Computed values

[r2SCAN] Ta2Nb9 [C2/m]: interband contribution to ε_2 at 3 eV = 19, interband contribution to ε_2 at 5 eV = 24
[r2SCAN] Cs5Rb2Au5 [C2/m]: ΔH_f = -0.26 eV atom⁻¹
[r2SCAN] Ce2RhN3 [Immm]: closest Rh–N contact distance = 1.96 Å, closest Ce–N contact distance = 2.27 Å
[r2SCAN] ZrMn2GeC [Cmcm]: electric field gradient (EFG) V_zz at carbon nuclei = -2.17 ×10²¹ V/m², carbon electric field gradient (EFG) asymmetry parameter = 0.18
[r2SCAN] DyZn12 [I4/mmm]: minimum Zn–Zn interatomic distance = 2.55 Å, closest Dy–Zn contact distance = 3.10 Å
[r²SCAN + spin-orbit coupling] PdB2O4 [I-42d]: valence-band spin-splitting energy = 1 meV, magnitude of the conduction-band spin splitting = 0.00 meV
[r2SCAN] RbBeAsO4 [Pna21]: number of electrons in occupied 2p states per O atom = 5.0, oxygen 2p band centre (filled states only, valence band top at zero) = -2.18 eV
[r2SCAN] SrScPd2Al [I-4m2]: λ at the reflectance dip = 410 nm, reflectivity at the dip wavelength = 41 %
[r2SCAN] SrRuGa6 [P4/mmm]: ratio of absorption cross-section to particle volume for a small sphere suspended in water at wavelengths of 400 to 700 nm = 18 μm²/μm³, ratio of absorption cross-section to particle volume for a small sphere suspended in water at wavelengths of 700 to 1350 nm = 4.6 μm²/μm³
[r2SCAN] Sc5Ga2Al [I4/mcm]: total magnetic moment per atom = 0.10 μB per atom
[r2SCAN] Y4ScAl2 [R-3m]: interband contribution to ε_2 at 0.5 eV = 51, interband contribution to ε_2 at 0.75 eV = 30, interband contribution to ε_2 at 1 eV = 26, interband contribution to ε_2 at 1.25 eV = 26, interband contribution to ε_2 at 1.5 eV = 24, interband contribution to ε_2 at 2 eV = 15
[r2SCAN] NaLi2In6 [Immm]: bare plasma frequency ω_pl = 4.78 eV, Fermi-surface rms average of v_F = 9.27 ×10⁵ m/s, figure of merit ρ_0λ = 22.4 ×10⁻¹⁶ Ω m², minimum plasma energy ħω_p = 2.68 eV, maximum plasma energy ħω_p = 7.19 eV, best-axis ρλ = 11.5 ×10⁻¹⁶ Ω m²